Calculated properties

PBEsol gives Pt₂Al₃ (P3̄m1) a density of states within about 0.4 eV of the Fermi level of 0.185 states/eV per atom.
vdW-DF-cx predicts that a neutral interstitial hydrogen atom in CaAu₂ (Imma) (24-atom host supercell) has a density of states within about 0.4 eV of the Fermi level of 0.327 states/eV per atom.
PBEsol gives L12 LaSn₃ (Pm3̄m) a density of states within about 0.4 eV of the Fermi level of 0.561 states/eV per atom.
HSE06 predicts that Ir₃CuAl₃ (Cm) has a density of states within about 0.4 eV of the Fermi level of 0.417 states/eV per atom.
TM gives a substitutional silver impurity at the copper site in Pt₄Cu₂Al₉ (P1̄) (1-in-4 replacement) a density of states within about 0.4 eV of the Fermi level of 0.217 states/eV per atom.
OFR2 predicts that a substitutional ruthenium impurity at the copper site (site 2 of 3) in Cu₂C₃S₃ (P1̄) (25% Ru doping) has a density of states within about 0.4 eV of the Fermi level of 0.308 states/eV per atom.
SOGGA gives a neutral vacancy on the nitrogen sublattice (site 3 of 6) in Cr₃NbTi₂N₆ (P3m1) (48-atom host supercell) a density of states within about 0.4 eV of the Fermi level of 0.540 states/eV per atom, a spin polarisation near the Fermi level of 27.97 %, a net spin moment of the cell of 28.34 μB and a largest spin moment on one atom of 2.449 μB.
PBEsol predicts that a substitutional molybdenum impurity at the tantalum site in Ta₆GaSb (Pm3̄) (1-in-24 replacement) has a density of states within about 0.4 eV of the Fermi level of 0.943 states/eV per atom.
optPBE-vdW gives MgLaNi₂Ga₂ (P3̄m1) a density of states within about 0.4 eV of the Fermi level of 0.636 states/eV per atom.
In the lab, Mn (I-43m) shows an ordered moment of 0.5 μB (α (A12), for Mn, 24g1 site). OFR2 gives Mn (I-43m) (remark: doubtful) a density of states within about 0.4 eV of the Fermi level of 1.109 states/eV per atom, a spin polarisation near the Fermi level of 7.61 % and a largest spin moment on one atom of 3.008 μB.
PBEsol gives a neutral palladium interstitial in Ca₂Pd₃Sb₄ (I4/mmm) (36-atom host supercell) a density of states within about 0.4 eV of the Fermi level of 0.391 states/eV per atom.
MS-B86bl gives a neutral vacancy on the antimony sublattice in GaGeSb (P3̄m1) (24-atom host supercell) a density of states within about 0.4 eV of the Fermi level of 0.153 states/eV per atom.